When Sn5InCa2 in #55 is calculated with r2SCAN, the formation enthalpy is -0.37 eV per atom.
We ran r2SCAN+rVV10 on PtRb2S2 in #36 and found that its formation enthalpy is -1.07 eV per atom.
When BiYLaTe in #160 is calculated with r2SCAN+rVV10, the formation enthalpy is -1.48 eV per atom.
When Li3CmAs2 in #164 is calculated with r2SCAN, the formation enthalpy is -1.10 eV per atom.
We ran r2SCAN on Sn4Pd15Nb in #123 and found that its formation enthalpy is -0.49 eV per atom.
When MnU2C3 in #71 is calculated with r2SCAN, the formation enthalpy is -0.26 eV per atom.
When Al5PtRhLa in #44 is calculated with r2SCAN, the formation enthalpy is -0.91 eV per atom.
When K3Ho(PO4)2 in P21/m is calculated with r2SCAN, the formation enthalpy is -2.84 eV per atom.